Calculated properties

## Li5 Lu1 Nd4 S8 Se2 [P-1]
HSE06 results
remark: 4f levels left out
calculated smallest direct gap: 2.95 eV
calculated band gap including spin-orbit coupling: 2.49 eV

## Ag1 Br2 Na1 [R-3m]
HSE06 results
calculated smallest direct gap: 3.65 eV

## Nb1 Se4 Tl3 [I-43m]
HSE06 results
calculated smallest direct gap: 2.61 eV

## ordered PbHf0.5Zr0.5O3 [Cm]
HSE06 results
calculated smallest direct gap: 3.71 eV
density: 8.94 g/cm3
energy above the convex hull of competing phases: 43 meV per atom